With HISS, we obtain for a (11-20)-oriented surface of α-strontium monouranate (7.8 Å film) a VBM depth below vacuum of 6.1 eV.
Calculations on a (110)-oriented surface of CaY2Ru (space group P4/mmm) (7.2 Å film) with HSE06 yield a calculated band gap Eg of 0.0 eV.